CaMg2Zn6 (space group P6/mmm, no. 191) | r2SCAN meta-GGA | volume per atom: 18.1 Å³ per atom